Simulation summary

According to r2SCAN, an AsBi3Te3(010) slab in P2_1/m, monoclinic (10.8-Å-thick slab) has a work function of 4.59 eV.

At the r2SCAN level, a GeNbTi(10-10) slab in P-62m, hexagonal (11.9-Å-thick slab) shows a work function of 4.13 eV.

According to r2SCAN, a Ge2HfZr(010) slab in Pmc2_1, orthorhombic (16.0-Å-thick slab) has a work function of 3.82 eV.

At the HISS level, the (11-20) surface of Cr2TaNbC4 in R-3m (4.6 Å film) (remark: doubtful) shows a work function of 4.35 eV.